Computed values

compound; space group; observed; method; result
copper selenophosphate (Cu3PSe4); Pmn21; -; r2SCAN; "a-axis lattice thermal conductivity at 300 K (r2SCAN, phonon BTE) 2.85 W/(m K); lattice thermal cond. κ_latt ∥ b (T = 300 K, r2SCAN, Boltzmann eq.) 2.70 W/(m K); κL,c(300 K) from DFT (r2SCAN) + phonon BTE 3.43 W/(m K); Λ50 at 300 K (phonon BTE, r2SCAN) 110.8 nm; isotope-pure κph at T = 300 K, averaged over directions (BTE, r2SCAN) 3.01 W/(m K); four-phonon contribution to the total scattering rate of heat-carrying phonons at 300 K (BTE, r2SCAN) 11.2 %"
Sc2TaOs3; Cmmm; -; r2SCAN; formation energy per atom -0.6 eV atom⁻¹
La3 O1 Zn1; Cmcm; -; r2SCAN+rVV10; V/N 25 Å³/atom
SrZn2P2; P-3m1; -; r2SCAN+rVV10; V/N 20 Å³/atom
Cr1 Mg1 O7 P2; C2; -; r2SCAN+U; V/N 11 Å³/atom
Pt3 Sr2; Cmce; -; the Boltzmann equation for a metal (r2SCAN, scaled by Ziman's formula, with PBEsol's spin-orbit correction); Ziman resistivity ρe-ph at T = 77 K (r²SCAN plus SOC correction, if any) 5.10 uOhm cm
ordered Ba0.5Sr0.5O; R-3m; -; r2SCAN+rVV10; incompressibility 87 GPa
Cs2Rb2O; Pbam; -; rev-vdW-DF2; calculated energy band gap 0.0 eV
fcc lead; -; shear modulus = 5.59 GPa (cast), Young's modulus = 15.69 GPa (fcc); r2SCAN; "shear elastic modulus 11 GPa; Young's modulus E 29 GPa"
O1 Pr1 Sb1 Zn1; P4/nmm; -; r2SCAN; "shear elastic modulus 28 GPa; Young's modulus E 73 GPa"
TiPd2Al3; P4/mmm; -; r2SCAN; V/N 15 Å³/atom
indium antimonate (InSbO4); P21/c; -; r2SCAN; electronic contribution to the dielectric constant from r2SCAN 4.16